First-principles data

| Compound | Method | Remark | Bond dissociation energy at 0 K [eV] |
|---|---|---|---|
| the gas-phase dissociation SiH2(NHtBu) → SiH2 + NHtBu | PBE0-D3(BJ)//ωB97X-D3(BJ) | not checked against measurements | 3.34 |
| the gas-phase dissociation SnMe(OMe)2 → SnMe(OMe) + OCH3 | ωB97M-V//ωB97X-D3(BJ) | not checked against measurements | 1.76 |